Calculated properties

tetragonal AlCuPt₂ (space group I4̄m2, tetragonal) / EAM (force field) / volume 14.0 Å³ per atom